wurtzite AlN, Al-on-N antisite (Al_{N}), charge +2; r2SCAN (remark: such values missed their lab check); initial-state N 1s core-level binding-energy shift relative to the perfect crystal (single atom 2.5 Å from the defect center, lower value of the 2 inequivalent sites at that distance): 2.13 eV; initial-state N 1s core-level binding energy shift relative to the pristine crystal for an atom 2.5 Å from the defect center (higher value of 2 inequivalent site types at that distance): 2.22 eV; N 1s core-electron binding energy shift ΔCEBE referenced to defect-free bulk (initial-state model, mean of 2 atoms at a distance of 3.1 Å from the defect centre): 0.77 eV; initial-state chemical shift of the nitrogen 1s binding energy for one atom 3.2 Å from the centre of the defect, referenced to the perfect lattice: 0.68 eV; initial-state chemical shift of the nitrogen 1s binding energy for one atom 3.3 Å from the centre of the defect, referenced to the perfect lattice: 1.01 eV; initial-state chemical shift of the nitrogen 1s binding energy for one atom 3.4 Å from the centre of the defect, referenced to the perfect lattice: 0.98 eV
a-HfO2/a-SiO2 stack, Hf atom (bonded to 1 H at 1.93 Å and 6 O at 1.96 to 2.42 Å; bonded to the added H; 1.4 Å into the amorphous HfO2 from the interface) at interstitial H (charge -1; 3.0 Å into the amorphous HfO2 from the interface) in a stack; PBEsol ΔSCF on HSE06 geometries (remark: atoms' shifts narrowly missed their lab check; one small model of the interface; the frozen core made Hf's shifts 21% too large in test molecules); Hf 4f core-level shift (CLS) referenced to the same atom in the defect-free cell: -0.59 eV; Hf 4f initial-state shift referenced to the same atom without the defect: -0.47 eV; contribution of final-state screening to the hafnium 4f XPS shift compared with the same atom without the defect: -0.12 eV
the gas-phase dissociation Mo(CO)(PH3)⁺ → Mo(CO)⁺ + PH3; ωB97M-V//ωB97X-D3(BJ) (remark: not checked against measurements); dissociation energy at 0 K: 1.54 eV
clean platinum (111) surface, reaction Hf(NMe2)4 → C8H23HfN4* + H* (by C-H scission; Hf(NMe2)4 = tetrakis(dimethylamido)hafnium), 1.07 nm² cell, gas at 10 Pa; transition-state theory on rev-vdW-DF2//r2SCAN+rVV10 (remark: this method missed its lab check on sticking probabilities; its electronic state is in doubt); k_B T² d ln k/dT for the reaction from the adsorbed state at 250 °C: 0.60 eV; log10 of the surface reaction rate constant relative to the adsorbed state, k in s⁻¹, T = 250 °C: 8.1; log10 of the back-reaction rate constant in s⁻¹ at 250 °C: 8.4; log10 of the reaction probability per impingement at T = 250 °C: 0.0
the gas-phase reaction WCl4(NH2)2 → WCl3(NH2)2 + Cl; a collision-limit estimate on CCSD(T)//PBE0-D3(BJ) (remark: not checked against measurements); log₁₀ of the upper-bound high-pressure-limit rate coefficient in s⁻¹ at 200 °C: -5.7; log₁₀ of the upper-bound high-pressure-limit rate coefficient in s⁻¹ at 300 °C: -1.6; log₁₀ of the upper-bound high-pressure-limit rate coefficient in s⁻¹ at 400 °C: 1.2
SiH3N(CH3)2 + SiH2Cl2 → SiH3Cl + SiH2ClN(CH3)2 (gas-phase ligand exchange); PBE0-D3(BJ)//ωB97X-D3(BJ) (remark: not checked against measurements); singlet TS enthalpy relative to isolated reactants (T = 298 K): 29.7 kJ/mol
CHOH on CH2CHCH2/Mo(110) at a precoverage of 2.7 CH2CHCH2/nm², 1.12 nm² cell; r2SCAN+rVV10//rev-vdW-DF2 (remark: the same calculation in rev-vdW-DF2 missed its lab check on clean surfaces; an adsorbed state may be short-lived); reaction energy to form it from the gases CH4, H2O and H2: 1.18 eV; adsorption energy penalty vs. the clean surface (positive = weaker binding): 0.15 eV
clean tungsten (110) surface, reaction MoCl5 → MoCl4* + Cl* at a full inhibitor layer of butyl(dimethylamino)dimethylsilane (bound by SiMe2(nBu)(NMe2) → SiC8H20N* + ½ H2; 2.0 per nm²), less one molecule per cell,, 1.48 nm² cell, gas at 10 Pa; transition-state theory on rev-vdW-DF2//r2SCAN+rVV10 (remark: not checked against measurements; from a constrained structure, not a true saddle; its electronic state is in doubt; other bonds change too; the product can fall back, so it assumes a further step that takes 1 s; with estimated vibrations); log10 of the site-normalized net reaction rate in s⁻¹ at 250 °C, with competing channels neglected: 1.8; log10 of the site-normalized net reaction rate in s⁻¹ at 400 °C, with competing channels neglected: 1.6; log10 of the site-normalized net reaction rate in s⁻¹ at 550 °C, with competing channels neglected: 1.5
sublimation Zn4(OtBu)4(Et)4(s) → Zn4(OtBu)4(Et)4(g), molecular crystal, space group P-1, 2 formula units per primitive cell, an ordered model of a disordered crystal; PBE0-D4//rev-vdW-DF2 (remark: the same calculation in rev-vdW-DF2 missed its lab check on differences between like compounds); ΔE_sub (static, no vibrations): 117.4 kJ/mol; enthalpy of sublimation at 298 K, estimated as the static sublimation energy minus 2RT: 112.4 kJ/mol; D4 term of the sublimation energy excluding zero-point and thermal effects: 143.2 kJ/mol
H interstitial in amorphous In-Zn-O (In:Zn = 5:1), mean over sites; r2SCAN (remark: a learned potential made the glass; not checked against measurements; some of its traps are shallow in r2SCAN, and may ionise in a larger cell); E(OH beside 2 trapped e⁻) − E(hydride) at charge -1: -0.51 eV
P_Sc substitutional defect at the Σ3 (112)[1-10] symmetric tilt GB in Al3Sc (L1_2), substituting on the most open Sc site, one solute atom per 1.64 nm²; r2SCAN (remark: not checked against measurements; the solute relaxes over 1 Å off that site); segregation energy from substitutional solution in the Al3Sc bulk (negative when the solute is bound): -2.06 eV
W5Si3 in I4/mcm, randomly distributed W vacancies, 6.2 per 100 lattice sites, or 10% of the W sites, atoms at rest, averaged over directions; PBEsol + Kubo-Greenwood (remark: not checked against measurements; spin-orbit coupling, which is left out, would probably raise it); ρ_res: 168 uOhm cm; concentration-normalised residual resistivity of the defects: 27 μΩ cm per % of sites
zb-GaN:B with B on 16.7% of cation sites, stress-free, one quasi-random Ga40B8N48 cell; r2SCAN+rVV10 (remark: not checked against measurements); E − E_wz: 11.3 meV per formula unit
a-InGaZnO4 cooled at a rate of 3 × 10¹² K/s, O atom (bonded to 1 In and 2 Ga; to 1 In, 2 Ga and 1 Zn without the defect; 2.57 Å from the defect) at an O vacancy holding one H (charge -1; as H on metal; the missing O was bonded to 2 Ga and 2 Zn; nearest metals Zn at 1.3 Å, Zn at 1.6 Å, Ga at 2.3 Å, In at 2.8 Å and Ga at 3.2 Å); HSE06 on r2SCAN geometries (remark: such values missed their lab check; a learned potential made the glass; it may ionize in a larger cell; metals trap two of the electrons, and in HSE06 such forms are almost never as stable as charge +1; the sign means little, as η is near 1); ¹⁷O quadrupole coupling constant (C_Q): -4.11 MHz
monoclinic ZrO2 in P21/c, C on O's site next to C on O's site, charge +4, at a 3-fold site of O, C1 symmetry; RPBE at r2SCAN's lattice; carbon–carbon bond distance in the defect centre: 1.347 Å
gas-phase dissociative ionization e⁻ + InMe(NH2) → InMe + NH2⁺ + 2 e⁻; ωB97M-V//ωB97X-D3(BJ) (remark: not checked against measurements); thermochemical threshold at 0 K: 12.75 eV